Computed values

Within DFT-PBEsol, NiPbTh(110) surface [F-43m, #216] (7.0 Å thick) is found to have a work function of 3.56 eV.
Pd2Pt8Rh(001) surface [C2/m, #12] (17.8 Å thick) was studied in optPBE-vdW, where its work function equals 5.27 eV.
Within AM05, Co8Si(110) surface [I4/mmm, #139] (20.8 Å thick) is found to have a work function of 4.42 eV.
A (100)-oriented film of GaSi2Y2 (roughly 8 angstroms thick, using the ordered phase's crystallographic axes, outermost yttrium atoms replaced by lutetium) was studied in DFT-HSE06, where its work function equals 3.91 eV.
A (100) film of Au4Cu5Zn (about 13 Å thick (on the ordered crystal's own axes), with Pt for the outermost Au) was studied in DFT-r2SCAN, where its work function equals 4.90 eV.
AlNbRhRu(110) surface [P4mm, #99] (4.2 Å thick) was studied in DFT-r2SCAN, where its work function equals 4.54 eV.
Within DFT-PBEsol, a (100)-oriented film of Au2Si2Yb (roughly 11 Å in thickness, outermost Au sites occupied by Ag) is found to have a work function of 4.39 eV.
La2Sb2Y(100) surface [P4/mbm, #127] (12.5 Å thick) was studied in optPBE-vdW, where its work function equals 3.49 eV.
Within BLYP, CoIr2Ru(100) surface [I4/mmm, #139] (3.7 Å thick) is found to have a work function of 4.66 eV.
SSc4(10-11) surface [R-3m, #166] (11.7 Å thick) was studied in DFT-r2SCAN, where its work function equals 2.84 eV.
Al2OTi6(0001) surface [P-3m1, #164] (18.5 Å thick) was studied in vdW-DF-C09, where its work function equals 4.16 eV.
Within r²SCAN+SOC, the (010) surface of Y6BiSe5 [C2/m] (6.1 Å film) is found to have a work function of 2.70 eV.
Within DFT-PBEsol, the (110) surface of Ni2MnIn [Fm-3m] (6.3 Å film) is found to have a work function of 4.64 eV.
Within DFT-r2SCAN, Ga2Mg5(001) surface [C2/c, #15] (11.3 Å thick) is found to have a work function of 3.88 eV.
Within DFT-r2SCAN, Nb2Ni(100) surface [I4/mcm, #140] (9.2 Å thick) is found to have a work function of 3.59 eV.
Within DFT-PBEsol, GaRh5Y6(001) surface [Immm, #71] (7.2 Å thick) is found to have a work function of 3.60 eV.
MnNi5(10-10) surface [P-62m, #189] (14.8 Å thick) was studied in optB88-vdW, where its work function equals 4.18 eV.
A (100)-oriented film of CaGaInPd2 (roughly 9 angstroms thick, using the ordered phase's crystallographic axes, outermost gallium atoms replaced by silicon) was studied in DFT-r2SCAN, where its work function equals 3.88 eV.
The (10-10) surface of La3CrAl3Ge2 [P-62m] (6.2 Å film) was studied in DFT-r2SCAN, where its work function equals 2.71 eV.
Within DFT-PBEsol, BRh2(001) surface [Pnnm, #58] (6.3 Å thick) is found to have a work function of 5.09 eV.
Ge2W(101) surface [I4/mmm, #139] (6.1 Å thick) was studied in TASK, where its work function equals 4.76 eV.
Within DFT-r2SCAN, La4Se5Sr(110) surface [I4/mmm, #139] (9.1 Å thick) is found to have a work function of 2.16 eV.
Ge3Nb4V(101) surface [I4/mcm, #140] (11.2 Å thick) was studied in DFT-HSE06, where its work function equals 4.10 eV.
Within DFT-PBEsol, Ge2NiSr(100) surface [Cmmm, #65] (10.3 Å thick) is found to have a work function of 3.65 eV.